First-principles data

[r2SCAN+rVV10] clean p(2×2)-reconstructed Si(100) surface with asymmetric (buckled) dimers after uptake of 6.8 H atoms/nm², 1.18 nm² cell: mean atoms-in-molecules (AIM) charge by Bader partitioning for added H with Si coordination number 1 = -0.67 e, average H–Si distance for added H with 1 bonded Si neighbours = 1.493 angstrom
[HSE06-D3(BJ)//r2SCAN+rVV10] a-Si3N4 with 4.3 NH2/nm² and 4.3 NH/nm², reaction N-H* + Ru(tmm)(CO)3 → N-Ru(CO)3(tmm·H)* (Ru(tmm)(CO)3 = tricarbonyl(trimethylenemethane)ruthenium) at a full inhibitor layer of acetylacetone (enol) (bound by Hacac + NH2* → C5H7O2* + NH3; 3.4 per nm²), less one molecule per cell,, 1.16 nm² cell (remark: not checked against measurements; its edge-sharing tetrahedra may be unusually reactive; one patch of a glass that a learned potential made; the slab has a lower form): transition-state level, with the zero of energy at the separated reactants = 2.38 eV, ΔE‡ (from the adsorbed state) = 2.97 eV, change in transition-state energy due to the inhibitor (inhibited − uninhibited, most favorable site on each) = 2.03 eV